When an unsupported (001) nanosheet comprising 6 cationic layers of antipolar Pbca-HfO$_2$ (indexed on a 10.0 × 5.2 × 5.0 Å cell, with 5 H2O taken up on each face per 52 Å² cell) is calculated with r2SCAN on r2SCAN+rVV10 geometries (remark: the same calculation in r2SCAN+rVV10 missed its lab check), the surface energy (mean of both faces, relative to the crystal and free H2O at 0 K) is -0.24 J/m² and the energy change from the bare film (per H2O taken up, negative if favorable) is -1.408 eV.
When a freestanding ZrO$_2$ membrane with (100) faces and 8 cation layers, derived from the tetragonal P42/nmc polymorph (indexed on a 3.6 × 3.6 × 5.2 Å cell, with 4 H2O taken up on each face per 37 Å² cell) is calculated with PBEsol on r2SCAN+rVV10 geometries (remark: the same calculation in r2SCAN+rVV10 missed its lab check), the surface energy (mean of both faces, relative to the crystal and free H2O at 0 K) is -0.55 J/m².